Calculations on the reaction CH3OH* → CH2OH* + H* on Mo(321) precovered with 1.2 C6H6 per nm² (1.67 nm² cell) with r2SCAN+rVV10//rev-vdW-DF2 (remark: the same calculation in rev-vdW-DF2 missed its lab check on clean surfaces' barriers; any barrier to entering the layer is left out) yield an energy of the activated complex relative to the reactant in the gas phase of -0.44 eV. With HISS, we obtain for N on O's site next to a vacancy of O in monoclinic HfO2 [P21/c] (on the O site with 4 Hf neighbours at a mean 2.20 Å and the O site with 3 Hf neighbours at a mean 2.08 Å, net spin 1 μB at charge +2 and 0 μB at charge +1, in a metastable form at charge +2) (remark: one charge is never the lowest (negative U)) a mass-weighted displacement ΔQ between charge states +2 and +1 of 3.75 amu^½ Å and a maximum displacement of any atom between the q = +2 and q = +1 geometries of 0.16 Å. With HSE06 on r2SCAN geometries, we obtain for Si-doped AlAs (F-43m, 6.25% of As sites substituted, 1.4×10²¹ cm⁻³) (periodic array of neutral dopants, at the undoped r2SCAN lattice, no spin-orbit coupling) (remark: not checked against measurements) a height of the valence-band maximum (VBM) above the Fermi energy of 0.192 eV and a CBM position above E_F of 2.078 eV. With r2SCAN+rVV10, we obtain for the reaction SiHCl3(g) → SiCl3* + H* (dissociative adsorption) at two top atoms that face each other across a trough (bare Si and bare Si) on H/Si(110) surface, H-covered everywhere but the reaction site (1.25 nm² cell) (remark: not checked against measurements) a binding energy before reaction (negative if bound) of -0.31 eV and a reaction energy from separated reactants to product of -2.30 eV.